When an ultrathin sheet of InGa3Se4 [Cm] (1-layer-thick film) is calculated with PBE+D3(BJ), the average nearest-neighbour interatomic distance is 2.498 Å, the distance between the outermost atomic planes is 5.106 Å, the lattice parameter along the a axis is 3.834 Å and the lattice parameter b is 6.646 Å.
When the Li2Ga(010) surface [Cmcm] (film thickness 9.4 Å) is calculated with SCAN (remark: doubtful), the mean density of states in a window of roughly ±0.2 eV centred on E_F is 0.432 states/eV per atom.
We ran DFT-PBE on the LiBeBO3(010) surface [P-1] (film thickness 11.9 Å) (remark: doubtful: it includes the strain energy of another functional's geometry) and found that its specific surface energy is 1.40 J/m².
When neutral Vac_Ge in Mg2SnGeO6 [R3] (40-atom cell, μ_i = μ_i(pure element)) is calculated with DFT-PBE (remark: doubtful: it includes the strain energy of another functional's geometry), the energy of formation is 10.62 eV.
When the (11-20) surface of Cu2AlGaO4 [P-3m1] (7.4 Å film) is calculated with r2SCAN+D3(BJ)-ATM, the IP is 4.67 eV.
When P_Se (site 2 of 4) in NbW3S4Se4 [P3m1] (25% P doping) is calculated with GFN1-xTB (tight binding) (remark: doubtful: the average over energy may be far from the value at the Fermi level itself, and can even change the other way), the mean density of states in a window of roughly ±0.4 eV centred on E_F is 0.419 states/eV per atom.
We ran DFT (LDA) on the rutile VO2(001) surface (film thickness 4.3 Å) and found that its mean density of states in a window of roughly ±0.2 eV centred on E_F is 0.414 states/eV per atom, its spin polarisation near the Fermi level is 96.56 % and its maximum local spin moment is 0.899 μ_B.
We ran DFT-PBE on Bi_S in Ag4SSe [Amm2] (1/4 substitution) (remark: doubtful) and found that its net spin magnetization integrated over the cell is 0.075 μ_B and its maximum local spin moment is 0.012 μ_B.